Simulation summary

Task: estimate the optB88-vdW//rev-vdW-DF2 result for surface-bound CH3 on the (100) facet of rhodium (1.16 nm² of surface per periodic cell).
Answer: average adsorption energy per adsorbate at a coverage of 0.9 nm⁻² (negative if bound) -2.13 eV, average adsorption energy per adsorbate at a coverage of 3.4 nm⁻² (negative if bound) -2.12 eV, average adsorption energy per adsorbate at a coverage of 5.2 nm⁻² (negative if bound) -2.10 eV, average adsorption energy per adsorbate at a coverage of 6.9 nm⁻² (negative if bound) -2.14 eV, average adsorption energy per adsorbate at a coverage of 8.6 nm⁻² (negative if bound) -2.01 eV and average adsorption energy per adsorbate at a coverage of 10.3 nm⁻² (negative if bound) -1.83 eV